Q: What does r2SCAN meta-GGA give for the Mössbauer hyperfine parameters of 193Ir in Sc<sub>5</sub>Mg<sub>2</sub>Ir<sub>2</sub>Pd [P4/mbm]?
A: The Ir IS vs. Ir metal is 2.84 mm/s.

Q: What does r2SCAN meta-GGA give for the Mössbauer hyperfine parameters of 193Ir in TiRhIrIn [F-43m]?
A: The Ir IS vs. Ir metal is 0.06 mm/s and the Ir quadrupole splitting is 0.00 mm/s.

Task: estimate the r2SCAN meta-GGA result for the Mössbauer hyperfine parameters of 193Ir in HfZr<sub>2</sub>IrAu<sub>2</sub>Al<sub>3</sub> [Amm2].
Answer: Ir IS vs. Ir metal 1.37 mm/s

Q: What does r2SCAN meta-GGA give for the 193Ir Mössbauer spectrum of Ti2Fe2IrPdAl2 [P-4m2]?
A: The Ir IS vs. Ir metal is 1.08 mm/s.

Task: estimate the r2SCAN meta-GGA result for the Mössbauer hyperfine parameters of 193Ir in Cr<sub>2</sub>Ru<sub>5</sub>Ir [Amm2].
Answer: Ir IS vs. Ir metal 1.30 mm/s

Task: estimate the r2SCAN meta-GGA result for the Mössbauer hyperfine parameters of 193Ir in LaIrAl<sub>4</sub> [Pmma].
Answer: Ir IS vs. Ir metal 0.72 mm/s

Q: What does r2SCAN meta-GGA give for the 193Ir Mössbauer spectrum of Zr6IrPt [I4/mmm]?
A: The Ir IS vs. Ir metal is 1.91 mm/s.

Task: estimate the r2SCAN meta-GGA result for the 193Ir Mössbauer spectrum of RuIrF6 [R-3].
Answer: Ir IS vs. Ir metal -3.21 mm/s

Task: estimate the r2SCAN meta-GGA result for the Mössbauer hyperfine parameters of 193Ir in Cu<sub>3</sub>Ir<sub>3</sub>S<sub>8</sub> [R-3m].
Answer: Ir IS vs. Ir metal -0.34 mm/s

Task: estimate the r2SCAN meta-GGA result for the Mössbauer hyperfine parameters of 193Ir in V<sub>6</sub>Cr<sub>5</sub>Ir [Immm].
Answer: Ir IS vs. Ir metal 2.16 mm/s

Q: What does r2SCAN+rVV10 give for the Mössbauer hyperfine parameters of 193Ir in CaIr<sub>4</sub>Bi<sub>12</sub> [Im-3]?
A: The Ir IS vs. Ir metal is -0.67 mm/s.

Q: What does r2SCAN meta-GGA give for the Mössbauer hyperfine parameters of 193Ir in Ni<sub>2</sub>Ir [Cmcm]?
A: The Ir IS vs. Ir metal is 0.66 mm/s.

Q: What does r2SCAN meta-GGA give for the 193Ir Mössbauer spectrum of RhIrPt6 [C2/m]?
A: The Ir IS vs. Ir metal is -0.71 mm/s.

Q: What does r2SCAN meta-GGA give for the Mössbauer hyperfine parameters of 193Ir in Fe<sub>3</sub>IrSi<sub>4</sub> [R3]?
A: The Ir IS vs. Ir metal is -0.13 mm/s.

Q: What does r2SCAN meta-GGA give for the Mössbauer hyperfine parameters of 193Ir in CaRhIr<sub>2</sub>Al<sub>4</sub> [R-3m]?
A: The Ir IS vs. Ir metal is 0.41 mm/s.

Task: estimate the r2SCAN+rVV10 result for the 193Ir Mössbauer spectrum of La5IrSb2 [Pnma].
Answer: Ir IS vs. Ir metal 2.99 mm/s

Q: What does r2SCAN meta-GGA give for the Mössbauer hyperfine parameters of 193Ir in RbEuIrH<sub>6</sub> [F-43m]?
A: The Ir IS vs. Ir metal is 0.36 mm/s and the Ir quadrupole splitting is 0.00 mm/s.

Task: estimate the r2SCAN meta-GGA result for the Mössbauer hyperfine parameters of 193Ir in RhIrAl<sub>2</sub> [Fm-3m].
Answer: Ir IS vs. Ir metal -0.36 mm/s and Ir quadrupole splitting 0.00 mm/s

Task: estimate the r2SCAN+rVV10 result for the Mössbauer hyperfine parameters of 193Ir in La<sub>4</sub>IrPtI<sub>2</sub> [P2/m].
Answer: Ir IS vs. Ir metal 3.74 mm/s

Q: What does r2SCAN meta-GGA give for the Mössbauer hyperfine parameters of 193Ir in MnNiIrAl [F-43m]?
A: The Ir IS vs. Ir metal is 0.52 mm/s and the Ir quadrupole splitting is 0.00 mm/s.

Task: estimate the r2SCAN meta-GGA result for the Mössbauer hyperfine parameters of 193Ir in Ca<sub>2</sub>IrPt<sub>3</sub>Ga<sub>4</sub> [P-4m2].
Answer: Ir IS vs. Ir metal -0.35 mm/s

Q: What does r2SCAN meta-GGA give for the Mössbauer hyperfine parameters of 193Ir in Nb<sub>2</sub>IrZn [Pmmm]?
A: The Ir IS vs. Ir metal is 0.97 mm/s.

Q: What does r2SCAN meta-GGA give for the Mössbauer hyperfine parameters of 193Ir in La<sub>2</sub>RhIr<sub>3</sub> [R-3m]?
A: The Ir IS vs. Ir metal is 1.18 mm/s.

Task: estimate the r2SCAN meta-GGA result for the 193Ir Mössbauer spectrum of NiRh3Ir3 [P63/m].
Answer: Ir IS vs. Ir metal 0.46 mm/s